DFT results

PBEsol run on AlSb (space group F-43m), on the r2SCAN+rVV10 structure (remark: on the structure from r²SCAN+rVV10) finished: electronic dielectric constant = 11.9 [measured: electronic permittivity 10.2 (optical dielectric constant)]